Calculated properties

Y2As (space group #62) was studied in r²SCAN+rVV10, where its bulk elastic modulus equals 65 GPa.
Within r²SCAN, Sc8Ru2Pd (space group #44) is found to have a bulk elastic modulus of 88 GPa.
Within r²SCAN, Sc2Fe2GeSiC (space group Cm) is found to have a bulk elastic modulus of 125 GPa.
Within r²SCAN+rVV10, C9H4Cl3IO (space group #2) is found to have a bulk elastic modulus of 11 GPa.